First-principles data

formula & space group & case & functional & average volume per atom [Å3/atom] \\
\hline
Li$_2$ZnOSe & P4/mmm & - & MACE-MPA-0 (machine-learned potential) & 13.2 \\
TaWC$_2$ & P$\bar{3}$m1 & - & DFT (r2SCAN) & 11.1 \\
RuCo$_2$Si$_6$ & P$\bar{3}$m1 & uniaxial strain ε = +1.5% along [0001] & MACE-MPA-0 (machine-learned potential) & 13.7 \\
BaCrSb$_2$ & I4/mmm & at a pressure of 4.5 GPa & DFT (PBEsol) & 26.4 \\